When the LaNiGa2 (100) surface (space group #65) (10.7 Å thick film) is calculated with PET-OMat-S (machine-learned potential), the surface energy is 1.02 J/m².

When the θ-Al2Cu (100) surface (12.2 Å thick film) is calculated with PBE, the surface energy is 1.33 J/m².

We ran PBEsol on the RuNiSi (10-10) surface (space group #189) (17.3 Å thick film) and found that its surface energy is 2.31 J/m².

When the (0001) surface of W4Mo (space group R-3m) (9.1 Å film) is calculated with PBE (remark: doubtful: it includes the strain energy of another functional's geometry), the surface energy is 3.62 J/m².

When the (100) surface of Nb2W2Mo (space group C2/m) (19.4 Å film) is calculated with PET-MAD-S 1.6 (machine-learned potential), the surface energy is 2.85 J/m².

We ran PBE on the (001) face of krutaite (copper diselenide) (12.1 Å thick film) (remark: doubtful: it includes the strain energy of another functional's geometry) and found that its surface energy is 0.08 J/m².

We ran LAK on the SnGe2SeTe2 (11-20) surface (space group #156) (4.2 Å thick film) (remark: doubtful: it includes the strain energy of another functional's geometry) and found that its surface energy is 0.15 J/m².

We ran WC on the (11-20) surface of Pb2SSe (space group R-3m) (8.5 Å film) (remark: doubtful: it includes the strain energy of another functional's geometry) and found that its surface energy is 0.35 J/m².

We ran PBE on the LaCu2InO4 (010) surface (space group #12) (5.5 Å thick film) and found that its surface energy is 0.65 J/m².

We ran PBE on the GaAlN2 (11-20) surface (space group #160) (9.4 Å thick film) (remark: doubtful: it includes the strain energy of another functional's geometry) and found that its surface energy is 2.06 J/m².

When the TiNbCN (11-20) surface (space group #160) (4.6 Å thick film) is calculated with PET-OMAD-S (machine-learned potential), the surface energy is 3.26 J/m².

When the rock-salt zirconium nitride (001) surface (space group #225) (13.8 Å thick film) is calculated with PET-OMat-S (machine-learned potential), the surface energy is 1.16 J/m².